## LaAu2AgZn2 (P-3m1, trigonal)
MACE-MPA-0 (machine-learned potential) results
arithmetic mean of the Voigt and Reuss shear moduli: 24.83 GPa
polycrystalline Young's modulus (Hill): 66.64 GPa
elastic stiffness coefficient c11: 122.0 GPa
elastic stiffness coefficient c12: 64.70 GPa
elastic stiffness coefficient c13: 50.40 GPa
elastic stiffness coefficient c33: 80.17 GPa

## HfNbAg (P4/nmm, tetragonal)
r²SCAN results
electron-phonon resistivity at 300 K: 26.1 micro-ohm cm

## monoclinic SiAs
r²SCAN+D3(BJ) results
lowest Γ-point phonon frequency excluding acoustic modes (imaginary reported as negative): 68.74 cm-1

## LaNi3Cu2 (P6/mmm)
r²SCAN results
calculated energy gap: 0.00 eV
measured: band gap 0 eV (Haucke compound, a metal, no gap)

## AsOF (P-1, triclinic), under 4 GPa
r²SCAN+D3(BJ) results
lattice parameter a: 3.926 angstrom
b: 4.497 angstrom
c: 4.780 angstrom
calculated density: 4.678 g/cm³
mean distance to the closest neighbouring atom: 1.779 angstrom
min. F–1NN distance: 1.775 angstrom

## CaLaZn (I4mm, tetragonal)
rMS-RPBEl results
DOS within ~0.2 eV of EF: 0.939 states/eV per atom
average electron speed at the Fermi level: 2.556 10⁵ m/s

## BaSb2Te4 (R-3m)
SCAN results
hole eff. mass (directional harmonic avg.): 0.220 m_e

## In2GaAl2Sb5 (R3m), at 0.5 GPa
r²SCAN results
lowest Γ-point phonon frequency excluding acoustic modes (imaginary reported as negative): 29.13 cm-1

## B2 VRu, +3% [111] uniaxial strain
OFR2 results
DOS within ~0.2 eV of EF: 1.643 states/eV per atom
average electron speed at the Fermi level: 2.954 10⁵ m/s
strain energy per atom: 9.444 meV atom⁻¹
σ (uniaxial, tension positive): 7.552 GPa

## Cd5SnS5Te (P3m1)
r²SCAN results
lowest Γ-point phonon frequency excluding acoustic modes (imaginary reported as negative): 15.01 cm-1

## TiMnRhSn (F-43m, cubic)
optB88-vdW results
aggregate compressional wave velocity VP: 5.790 km/s
aggregate shear-wave velocity VS: 3.102 km/s
Debye temperature from elastic constants: 418.7 K

## BaMgAl3 (I-4m2, tetragonal), at the lattice parameters of BaMgGa3
WC results
DOS within ~0.2 eV of EF: 0.366 states/eV per atom

## BeLi2Cl4 (I-42m, tetragonal)
HSE06 results
V/N: 22.0 Å³/atom

## LiInS2 (P-3m1, trigonal)
SevenNet-0 (machine-learned potential) results
lowest Γ-point phonon frequency excluding acoustic modes (imaginary reported as negative): 71.71 cm-1

## Si2S3O (C2, monoclinic)
PBEsol results
lowest Γ-point phonon frequency excluding acoustic modes (imaginary reported as negative): 101.1 cm-1

## CuAg2SbTe4 (Cmmm, orthorhombic)
MACE-MPA-0 (machine-learned potential) results
V/N: 25.7 Å³/atom